DFT results

bare (111) surface of Cu2O, ordered monolayer of the carboxylic acid C8H8O2 (R-COOH → RCOO* + H*, R = benzyl, H* on a surface anion), 3.23 molecules per nm², 1 per cell by rev-vdW-DF2 (remark: this kind of calculation missed its lab check; such changes were mostly too negative; a non-stoichiometric surface may be more stable; protons moved, so the layer isn't quite the equation's product; includes a rearrangement of the surface) -> surface-dipole contribution to the work function change on coating (vacuum-level step, no band bending) -1.14 eV